hexagonal ZrTiB4 in P6/mmm, #191 was studied in r²SCAN, where its shear modulus of elasticity equals 251 GPa and its elastic modulus (E) equals 564 GPa.
NiPt2 in R-3m was studied in r²SCAN, where its shear modulus of elasticity equals 80 GPa and its elastic modulus (E) equals 216 GPa.